Formula, Symmetry, Functional, Remark, "Energy of mixing ΔE_mix (reference states: CsSnBiBr6 and CsSnBiI6, both in space group P-31c) [meV per atom]"
CsSnBiI4Br2, "Cc, #9", DFT-PBEsol, "doubtful: the cells may differ in a second way, such as a distortion that only some of them made, so their differences needn't come from the stated change", -2.223
CsSnBiI5Br, "Cc, #9", DFT-r2SCAN, doubtful: it includes the strain energy of another functional's geometry, -0.529